DFT results

| Crystal | Symmetry | Case | Functional | Remark | Result |
|---|---|---|---|---|---|
| pristine p(2×2)-reconstructed Si(100) with buckled dimers | - | Ti atom (in C6H18N3Ti; bonded to 3 N, and to Si of the surface) of the adsorbed product of the step Ti(NMe2)4 → Ti(NMe2)3* + NMe2*, adsorption density 0.85 nm⁻² | r2SCAN on r2SCAN+rVV10 geometries | the product may have lower forms | Bader charge of Ti (ground state) 1.78 e |
| zinc-blende ZnS | F4̄3m | missing zinc atom (v_Zn), charge -2, atom: Zn with 4 S at 2.26 to 2.37 Å, 3.7 Å from the defect | r2SCAN ΔSCF | such values missed their lab check, which had only other elements | core-level Zn 2p binding-energy shift (relative to the perfect crystal) -0.92 eV; initial-state part of the Zn 2p shift (relative to the perfect crystal) -0.92 eV; final-state (screening) part of the Zn 2p shift (relative to the perfect crystal) 0.00 eV |
| amorphous-phase InGaZnO₄ | - | O atom (bonded to 1 In and 2 Ga; 3.30 Å from the defect) at interstitial H (charge -1; as a hydroxyl; nearest metals Ga at 2.6 Å, Ga at 2.7 Å, In at 2.9 Å, Ga at 3.0 Å and Ga at 3.4 Å) | LAK on r2SCAN geometries | such values missed their lab check; a learned potential made the glass; metals trap two of the electrons, and in HSE06 such forms are almost never as stable as charge +1; includes a lasting rearrangement of the glass | quadrupole coupling C_Q of ¹⁷O 4.84 MHz |
| polar orthorhombic (Pca21) ZrO2 with Mg on 6.25% of the cation sites and compensating vacancies on 3.12% of the O sites | - | clamped to the polar phase's (001) plane at 0% biaxial strain, in its own lowest orientation, one quasi-random Zr30Mg2O62 cell | r2SCAN+rVV10 | the best-oriented polar phase is strongly distorted | effective coordination number of Mg 5.4; mean bond length of Mg 2.077 Å; effective coordination number of Zr 6.5; mean bond length of Zr 2.138 Å; effective coordination number of O 3.4; mean bond length of O 2.137 Å |